CrRh8 (I4/mmm, #139) by r2SCAN -> magnetic ordering (Curie) temperature 357 K, mean-field critical temperature 414 K, Weiss temperature θ_W 414 K, width of the magnon spectrum 117 meV
Rb2LiNpCl6 (C2/m) by r²SCAN+rVV10 -> magnetization 0.17 T
junction between GaN and Al0.6875In0.3125N grown on GaN(10−10) by HSE06 + spin-orbit coupling (remark: this method failed a lab check: barrier for holes) -> E_v(GaN) - E_v(Al0.6875In0.3125N) 0.204 eV
Sr2MgMoO6 (I4/m), at 300 K by r2SCAN -> median mean free path Λ of thermal energy carriers 1.6 nm, median group velocity of heat-carrying phonons 2.6 km/s, thermal-conductivity-weighted median phonon lifetime 0.65 ps
ZrRuRhSn (F-43m, #216) by r2SCAN -> spin-wave stiffness 1210 meV Å², micromagnetic exchange stiffness 7.1 pJ/m
YAu3Zn3 (R-3, #148), 197Au Mössbauer spectrum by r2SCAN -> Mössbauer quadrupole splitting of gold 1.72 mm/s, gold electric field gradient (V_zz) 16.2 ×10²¹ V/m², Au-site field-gradient asymmetry parameter 0.04
BaBi(PO4)2 (P-3, #147) by r2SCAN -> electron effective mass in the ab plane 4.1 m₀, electron effective mass along the c axis 36 m₀
single-layer PbI2/TaN(110) by r²SCAN+rVV10 with HSE06 band edges (remark: the sheet didn't stay whole; this method failed a lab check: a barrier's change between two contacts, against spectra) -> electron Schottky barrier 0.493 eV
RbZn2(BO3)Cl2 (R32, #155), at 300 K by r2SCAN -> κ_L 1.3 W m-1 K-1, κ_L (isotopically pure) 1.3 W m-1 K-1, lattice thermal conductivity κ_L for 100 nm grains 1.2 W m-1 K-1, phononic thermal diffusivity 0.89 mm²/s, heat-capacity-weighted anharmonic linewidth-to-frequency ratio in percent 4.0
Ca5(PO4)3F (P63/m), holes by HSE06 + spin-orbit coupling (remark: The holes are so heavy that they may hop rather than move in bands, which the calculation assumes) -> (PF/τ)_max (300 K) 5.2 ×10¹⁰ W/(m K² s), (PF/τ)_max (600 K) 7.4 ×10¹⁰ W/(m K² s), (PF/τ)_max (900 K) 8.1 ×10¹⁰ W/(m K² s)
MnAuTe2 (R-3m, #166) by r²SCAN + spin-orbit coupling -> local orbital moment on Te for spin quantisation along the c axis 0.052 μ_B, orbital moment μ_L of Mn for spins parallel to the a axis 0.027 μ_B, orbital moment μ_L of Te for spins parallel to the a axis 0.015 μ_B
Sn2Bi2Po5 (P-3m1, #164) by r²SCAN+rVV10 -> electronic density of states N(E_F) with SO coupling 0.06 per eV per atom
FeP3O11 (C2/c, #15) by r²SCAN+U -> rms displacement of O along the a axis at 298 K 0.119 Å, √⟨u_b²⟩ of O at 298 K 0.119 Å, rms vibrational amplitude of oxygen in the c direction at 298 K 0.130 Å
Nb2O2(SO4)3 (Pna2_1, #33), W dopant on a Nb site, site 4a at 0.06 0.12 0, in the growth that favours it most by r²SCAN with HSE06 band edges -> formation energy ΔE_f with the Fermi level at the center of the bandgap -0.08 eV
scheelite calcium tungstate, W self-interstitial, in the growth that favours it most by r²SCAN with HSE06 band edges (remark: further charges may be stable) -> formation energy in the +1 charge state with the Fermi level at the valence band maximum 0.65 eV
Ca8Rh4B (Fd-3m, #227) by r2SCAN -> rhodium electric field gradient (V_zz) -3.11 ×10²¹ V/m², Rh-site field-gradient asymmetry parameter 0.00, boron electric field gradient (V_zz) 0.00 ×10²¹ V/m²